Calculated properties

When an O atom (in C4H13N2OZr; bonded to H and Zr) of the adsorbed product of the step O-Zr(NMe2)3* + H2O → O-Zr(NMe2)2(OH)* + HNMe2 (earlier: Zr(NMe2)4 binds at O-H and loses NMe2 as HNMe2) on hydroxylated monoclinic HfO2(-111), with 2.3 terminal OH and 2.3 bridging OH per nm² (coverage 0.76 per nm²) is calculated with PBEsol ΔSCF on r2SCAN+rVV10 geometries (remark: not checked against measurements; the product may have lower forms), the O 1s BE shift from O with 2 bonded H neighbors in H$_{2}$O vapor is -3.24 eV. We ran r2SCAN molecular dynamics on the recoil ejection of O from the surface of fluorinated α-Al2O3(0001), with 15.3 bridging F per nm², then modified (O replaced by 2 F: 0.7 per nm²) (kick along the outward normal to the O atom, which has 3 O-Al bonds to the surface and lies 4.54 Å below the highest atom, 1.37 nm² cell at 0 K) (remark: not checked against measurements) and found that its estimated outward translational energy of the desorbed O atom after a recoil of 25.16 eV is 1.35 eV, its estimated outward translational energy of the desorbed O atom after a recoil of 25.95 eV is 2.25 eV, its estimated outward translational energy of the desorbed O atom after a recoil of 29.35 eV is 5.39 eV and its estimated outward translational energy of the desorbed O atom after a recoil of 35.56 eV is 11.92 eV. We ran a mean-field microkinetic model on rev-vdW-DF2 (worse than guessing on published processes) on thermal ALD of Ni on Ni(111) from Ni(iPr-dad)2, then H2O (doses: 10 Pa for 2 s then 100 Pa for 10 s, with 5 s purges, iPr-dad: 1,4-diisopropyl-1,4-diazabutadiene) (remark: this model missed its lab check; may miss an oxide, with no Hubbard U; the model has no sink for the precursor's carbon, so any that stays limits growth; self-limited growth) and found that its net per-cycle Ni growth at 300 °C is 1.2 atoms/nm² and its net per-cycle Ni growth at 400 °C is 1.6 atoms/nm². We ran r2SCAN on an O atom (bonded to 2 In and 1 Zn; 3.05 Å from the defect) at an O vacancy (charge +2; the missing O was bonded to 2 In, 1 Ga and 1 Zn; nearest metals In at 2.1 Å, Zn at 2.3 Å, Ga at 2.5 Å, In at 2.7 Å and In at 3.4 Å) in amorphous phase of In-Ga-Zn-O with 4:2:3 cation stoichiometry (remark: such values missed their lab check; a learned potential made the glass) and found that its ¹⁷O NMR quadrupolar coupling parameter C_Q is 5.49 MHz and its asymmetry parameter η of the electric field gradient tensor is 0.54.